DFT results

Formula & Space group & Case & Theory & Remark & Result \\
\hline
cyclo[CH(O)CH$_{2}$CH$_{2}$CHCHCH]* + O* → cyclo[CH(O)CH$_{2}$CHCHCHCH]* + OH* on Mo(110) & - & - & rev-vdW-DF2 & not checked against measurements & reaction energy relative to isolated adsorbed species, without coadsorbate interactions 0.55 eV \\
isolated neutral Pd–Tl atom pair & - & vs. E$_{cm}$, classical scattering on the repulsive part of V(r), lowest state found & scalar-relativistic r2SCAN & not checked against measurements & MTCS at 100 eV 5.70 Å²; MTCS at 300 eV 3.73 Å²; MTCS at 1000 eV 2.15 Å²; MTCS at 3000 eV 1.21 Å² \\
gas-phase reaction Rh(iPr-amd)(chd) → Rh(iPr-amd) + chd & - & chd: 1,3-cyclohexadiene, iPr-amd: N,N'-diisopropylacetamidinato & PBE0-D3(BJ) & not checked against measurements; a ground state's spin is unsure & bond dissociation enthalpy at 298 K 315.8 kJ mol⁻¹; entropy change of the reaction at 298 K and 1 bar 200 J/(mol K) \\
hydroxylated monoclinic ZrO$_{2}$ ($\bar{1}$11) surface with a bridging OH density of 4.5 nm⁻² & - & bis(ethylcyclopentadienyl)ruthenium adsorbed on a full inhibitor layer of bis(dimethylamino)dimethylsilane (bound by SiMe2(NMe2)2 + H* → SiC4H12N* + C2H7N; 2.3 per nm²), less one molecule per cell,, surface cell area 1.33 nm² & transition-state theory on rev-vdW-DF2//r2SCAN+rVV10 & not checked against measurements; with estimated vibrations & molecular desorption activation energy from the local Arrhenius slope at 250 °C 0.89 eV; log10 k$_{des}$ (k$_{des}$ in s⁻¹) for desorption of the intact molecule at 150 °C 7.6; log10 k$_{des}$ (k$_{des}$ in s⁻¹) for desorption of the intact molecule at 250 °C 9.7; log10 k$_{des}$ (k$_{des}$ in s⁻¹) for desorption of the intact molecule at 350 °C 11.0 \\
gas-phase dissociation SiH2(NsBu2) → SiH(NsBu2) + H & - & - & r2SCAN-D4//ωB97X-D3(BJ) & not checked against measurements & 0 K bond dissociation energy 2.34 eV \\
Cu$_{2}$MgY$_{2}$ & P4/mbm & r2SCAN-optimized geometry & PBEsol + Boltzmann transport with a constant mean free path & not checked against measurements & orbital MR (B ⊥ I, Bλ = 100 T nm, three-axis average) 2.7 %; orbital MR (B ⊥ I, Bλ = 1000 T nm, three-axis average) 51 %; orbital Δρ/ρ (B ∥ I, three-axis average, Bℓ = 100 T nm) 1.3 %; orbital Δρ/ρ (B ∥ I, three-axis average, Bℓ = 1000 T nm) 17 % \\
Be-substituted rocksalt MgO (5 Be_Mg per 16-f.u. cell) & - & one stress-free quasi-random supercell, space group: P1, pseudocubic axes: a ≤ b ≤ c, single domain, temperature: 0 K, strain: fixed & LDA & the same calculation in r2SCAN+rVV10 missed its lab check; r2SCAN+rVV10 misses the rise in permittivity seen in real (Be,Mg)O films & directionally averaged static relative permittivity ε$_{r}$ 10.9; ε$_{a}$(0) 12.8; static relative permittivity along the b axis 9.43; static dielectric tensor component ε$_{cc}$ 10.5 \\
GaN:Sc (45.8 cat%), layered hexagonal structure with the layers fixed flat & - & zero stress, one Ga$_{26}$Sc$_{22}$N$_{48}$ special quasirandom structure (SQS) & r2SCAN & - & lattice constant a 3.510 angstrom; c-axis lattice constant 4.526 angstrom \\
the gas-phase dissociation RhCl(NH2)⁺ → Rh(NH2) + Cl⁺ & - & - & ωB97M-V//ωB97X-D3(BJ) & not checked against measurements & dissociation energy at 0 K 7.56 eV \\
low-cristobalite SiO$_{2}$ (101) facet terminated by single silanols at 4.9/nm² & - & surface O atom (bonded to Si, and to Hf of the adsorbate; 0.2 Å below the adsorbate-free surface's top heavy atom) beside the adsorbed product of the step O-H* + HfCp2Cl2 → O-Hf(C5H5)2Cl* + HCl, θ = 0.61 nm⁻² & HSE06 ΔSCF on r2SCAN+rVV10 geometries & its lab check passed, but had no case like this; the product may have lower forms & O 1s core ionization energy (relative to the vacuum level of the surface with no adsorbate, calibrated using one experimental peak) 536.65 eV; XPS chemical shift of O 1s from the substrate component -1.30 eV \\
amorphous 1:1:2 indium-gallium-zinc oxide & - & O atom (bonded to 2 In and 1 Ga; 3.13 Å from the defect) at an O vacancy holding two H (charge +2; as one H on metal and a hydroxyl; the missing O was bonded to 1 In and 3 Zn; nearest metals Zn at 2.0 Å, Zn at 2.0 Å, In at 2.1 Å, Zn at 2.4 Å and Zn at 3.6 Å) & r2SCAN & not checked against measurements; a learned potential made the glass; without the cell's charged background, about 0.2 eV higher per unit of positive charge; with the core hole its sign may differ & O 1s BE shift (initial state only) vs. mean O BE of the defect-free film 0.07 eV; initial-state O 1s core-level binding energy shift relative to the same atom in the defect-free structure 0.15 eV \\
Σ7 (111) twist grain boundary in fcc Rh & - & - & r2SCAN & - & largest interstitial void radius, measured to the nearest nucleus 1.92 angstrom \\